{"formula": "PbZrO3", "sg": "Amm2", "xc": "r²SCAN+SOC", "electron band mass [m₀]": 0.39}
{"formula": "FeNb2S6", "sg": "Cm", "case": "+1.6% uniaxial strain along [010]", "xc": "r²SCAN+D3(BJ)", "remark": "doubtful", "electron band mass [m₀]": 0.52}
{"formula": "tetragonal BiOBr", "sg": "P4/nmm", "case": "-1.5% biaxial strain in the (001) plane", "xc": "DFT-LDA", "electron band mass [m₀]": 0.33}
{"formula": "MoNb2O8", "sg": "Cmm2, no. 35", "xc": "DFT (r2SCAN)", "electron band mass [m₀]": 1.52}
{"formula": "Si2H2Cl4", "sg": "P21/c, no. 14", "xc": "rVV10", "remark": "doubtful", "electron band mass [m₀]": 1.77}
{"formula": "ZnCaAsI", "sg": "R-3m, no. 166", "xc": "rev-vdW-DF2", "electron band mass [m₀]": 0.12}
{"formula": "V2CaO6", "sg": "C2/m, no. 12", "case": "under uniaxial strain of -1% in the [010] direction", "xc": "MS0", "remark": "doubtful", "electron band mass [m₀]": 6.52}
{"formula": "Ba3MgTa2O9", "sg": "P-3m1", "xc": "HISS", "electron band mass [m₀]": 0.67}
{"formula": "In2CS", "sg": "I-42d, no. 122", "case": "under uniaxial strain of +4.5% in the [110] direction", "xc": "DFT-LDA", "electron band mass [m₀]": 0.07}
{"formula": "EuFCl", "sg": "P4/nmm", "case": "-1% uniaxial strain along [001]", "xc": "PBEsol+SOC", "remark": "doubtful: the gap is so narrow that the bands may be inverted", "electron band mass [m₀]": 1.06}
{"formula": "AlVO4", "sg": "Cmcm", "xc": "TASK", "remark": "doubtful", "electron band mass [m₀]": 2.63}
{"formula": "anti-La2O3-type Mg3N2", "case": "+1.5% biaxial strain parallel to (11-20)", "xc": "optB88-vdW", "electron band mass [m₀]": 0.16}
{"formula": "SnNaScS4", "sg": "Imma, no. 74", "xc": "AM05", "electron band mass [m₀]": 0.22}
{"formula": "AuCl3", "sg": "P21/c, no. 14", "case": "P = 8 GPa", "xc": "rev-vdW-DF2", "electron band mass [m₀]": 1.39}
{"formula": "Rb3K3H4F2", "sg": "C2, no. 5", "xc": "PBEsol+D3(BJ)", "electron band mass [m₀]": 0.62}
{"formula": "sulvanite-type Cu3TaS4", "sg": "P-43m", "xc": "DFT (PBEsol)", "electron band mass [m₀]": 1.23}
{"formula": "C12H10N2Te2", "sg": "P1, no. 1", "xc": "r²SCAN+D3(BJ)", "remark": "doubtful: the cell isn't fully relaxed", "electron band mass [m₀]": 2.89}
{"formula": "C2As4O4Se3", "sg": "C2/c, no. 15", "xc": "DFT-LDA", "electron band mass [m₀]": 1.29}
{"formula": "Pt2HfSe5Te", "sg": "Cm, no. 8", "xc": "BEEF-vdW", "remark": "doubtful", "electron band mass [m₀]": 0.58}
{"formula": "alpha-quartz GeO2", "case": "under uniaxial strain of -3% in the [0001] direction", "xc": "DFT (PBEsol)", "electron band mass [m₀]": 0.40}
{"formula": "corundum-type In2O3", "case": "applied [1-100]–[11-20] shear of +2.25%", "xc": "r²SCAN+D4", "electron band mass [m₀]": 0.19, "lab value": "unstrained In2O3 (cubic, Ia-3): electron mass = 0.3 m_e"}
{"formula": "FePTe", "sg": "P21/c", "xc": "revTPSS", "electron band mass [m₀]": 1.19}
{"formula": "As2S3", "sg": "P-1", "case": "+1% uniaxial strain along [010]", "xc": "rev-vdW-DF2", "electron band mass [m₀]": 0.64}
{"formula": "Zn3SSeTe", "sg": "Imm2, no. 44", "case": "under uniaxial strain of +3% in the [010] direction", "xc": "DFT (r2SCAN)", "electron band mass [m₀]": 0.14}
{"formula": "Hf2GaRbO6", "sg": "P4/mmm, no. 123", "xc": "DFT (PBEsol)", "electron band mass [m₀]": 0.44}
{"formula": "Zn2PN3", "sg": "Cmc21, no. 36", "xc": "hybrid DFT (HSE06)", "electron band mass [m₀]": 0.34}
{"formula": "CsO3Cl", "sg": "R3m, no. 160", "xc": "SCAN", "electron band mass [m₀]": 1.38}
{"formula": "P4SeO7", "sg": "P-1", "case": "at 8 GPa", "xc": "TASK", "electron band mass [m₀]": 0.73}
{"formula": "Al4P2AsSb", "sg": "P3m1", "xc": "DFT (r2SCAN)", "electron band mass [m₀]": 0.37}
{"formula": "Cs2NbO3F", "sg": "I4mm", "case": "on the lattice of Rb2NbO3F", "xc": "hybrid DFT (HSE06)", "remark": "doubtful", "electron band mass [m₀]": 0.45}
{"formula": "NbVO5", "sg": "P4/nmm, no. 129", "case": "under uniaxial strain of +0.75% in the [100] direction", "xc": "r²SCAN+rVV10", "remark": "doubtful", "electron band mass [m₀]": 1.55}
{"formula": "Bi2SrO4", "sg": "C2/m, no. 12", "case": "P = 3 GPa", "xc": "DFT-LDA", "electron band mass [m₀]": 0.43}